{"compound": "reaction TiCpCl2* → TiCl2* + (Cp)* on Al-terminated Al3Ti(110)", "method": "rev-vdW-DF2", "remark": "DFT didn't follow the whole path; an earlier saddle may be higher", "r(Ti···C) of the scissile bond in the transition structure [Å]": 3.95, "magnitude of the imaginary vibrational wavenumber at the saddle point, slab kept rigid [cm-1]": 66, "q_Bader(ads) at the TS [e]": -1.15, "zero-point vibrational energy correction to the forward reaction barrier [eV]": -0.07}
{"compound": "the reaction Ti(N(CH3)2)3(Cp)* → Ti(N(CH3)2)3* + (Cp)* on Si-terminated C54-TiSi2(111)", "method": "rev-vdW-DF2", "remark": "a much lower path may exist; DFT didn't follow the whole path", "r(Ti···C) of the scissile bond in the transition structure [Å]": 2.56, "magnitude of the imaginary vibrational wavenumber at the saddle point, slab kept rigid [cm-1]": 52, "q_Bader(ads) at the TS [e]": -0.39, "zero-point vibrational energy correction to the forward reaction barrier [eV]": -0.10}